{"formula": "Ni3As2", "sg": "Ibam", "xc": "r2SCAN", "defect-free London length λL calculated with r2SCAN, including the spin-orbit correction if any [nm]": 56, "clean-limit coherence length (r2SCAN, with any SOC correction) [nm]": 2240, "λ⟨ω²⟩ (r2SCAN, with any SOC correction) [meV²]": 145, "ω_log (r2SCAN, with any SOC correction) [meV]": 17.0}
{"formula": "Sc4YO", "sg": "Cmcm", "xc": "r2SCAN", "defect-free London length λL calculated with r2SCAN, including the spin-orbit correction if any [nm]": 105, "clean-limit coherence length (r2SCAN, with any SOC correction) [nm]": 331, "λ⟨ω²⟩ (r2SCAN, with any SOC correction) [meV²]": 180, "ω_log [meV]": 15.7}
{"formula": "AlZr3N", "sg": "Cmcm", "xc": "r2SCAN", "defect-free London length λL calculated with r2SCAN, including the spin-orbit correction if any [nm]": 62, "clean-limit coherence length (r2SCAN, with any SOC correction) [nm]": 1844, "λ⟨ω²⟩ (r2SCAN, with any SOC correction) [meV²]": 299, "ω_log (r2SCAN, with any SOC correction) [meV]": 22.7}
{"formula": "Zr3AlO", "sg": "Cmcm", "xc": "r2SCAN", "defect-free London length λL calculated with r2SCAN, including the spin-orbit correction if any [nm]": 65, "clean-limit coherence length (r2SCAN, with any SOC correction) [nm]": 897, "λ⟨ω²⟩ (r2SCAN, with any SOC correction) [meV²]": 276, "ω_log (r2SCAN, with any SOC correction) [meV]": 20.7}
{"formula": "Ti3N2", "sg": "R-3c", "xc": "r2SCAN", "defect-free London length λL calculated with r2SCAN, including the spin-orbit correction if any [nm]": 79, "clean-limit coherence length (r2SCAN, with any SOC correction) [nm]": 973, "λ⟨ω²⟩ (r2SCAN, with any SOC correction) [meV²]": 569, "ω_log [meV]": 32.9}
{"formula": "AlMo2C MAX phase", "xc": "r2SCAN", "defect-free London length λL calculated with r2SCAN, including the spin-orbit correction if any [nm]": 47, "clean-limit coherence length (r2SCAN, with any SOC correction) [nm]": 1647, "λ⟨ω²⟩ (r2SCAN, with any SOC correction) [meV²]": 449, "ω_log (r2SCAN, with any SOC correction) [meV]": 24.9, "pair-breaking current density in the absence of defects [MA/cm²]": 2.82}
{"formula": "Mo2Si", "sg": "Fddd", "xc": "r2SCAN", "defect-free London length λL calculated with r2SCAN, including the spin-orbit correction if any [nm]": 71, "clean-limit coherence length (r2SCAN, with any SOC correction) [nm]": 652, "λ⟨ω²⟩ (r2SCAN, with any SOC correction) [meV²]": 253, "ω_log (r2SCAN, with any SOC correction) [meV]": 21.6}